Within rev-vdW-DF2, the reaction Rh(CH2CHCHCH2)(Cp)* → Rh(CH2CHCCH2)(Cp)* + H* on Rh(111) precovered with 1.9 (Cp) per nm² (supercell area of 1.57 nm²) (remark: DFT didn't follow the whole path) is found to have a d(C–H) at the transition state for the bond being cleaved of 1.53 angstrom, a magnitude of the imaginary vibrational wavenumber at the saddle point, slab kept rigid of 818 cm-1, a q_Bader(ads) at the TS of -0.45 e and a ΔZPE‡ (forward) of -0.18 eV.
H abstraction from adsorbed Mo((CH₃)₃CN)2(N(CH₃)₂)2, giving Mo(CH₃C(CH₂)(CH₃)N)((CH₃)₃CN)(N(CH₃)₂)2* and H*, on Mo(321) at a CH₃ precoverage of 5.4 nm⁻² (supercell area of 1.67 nm²) was studied in rev-vdW-DF2 (remark: the layer rearranges into a higher form than its reference, and a lower one may exist; the search may have missed a lower arrangement of the layer), where its d(C–H) at the transition state for the bond being cleaved equals 1.48 angstrom, its magnitude of the imaginary vibrational wavenumber at the saddle point, slab kept rigid equals 1040 cm-1, its q_Bader(ads) at the TS equals -1.86 e and its ΔZPE‡ (forward) equals -0.15 eV.
Within rev-vdW-DF2, the reaction CH3OH* → CH2OH* + H* on Ru(0001) precovered with 11.8 F per nm² (1.02 nm² cell) (remark: the barrier may be too high, as the path starts above the reactants' lowest state) is found to have a d(C–H) at the transition state for the bond being cleaved of 1.73 angstrom, a magnitude of the imaginary vibrational wavenumber at the saddle point, slab kept rigid of 657 cm-1, a q_Bader(ads) at the TS of 0.19 e and a ΔZPE‡ (forward) of -0.17 eV.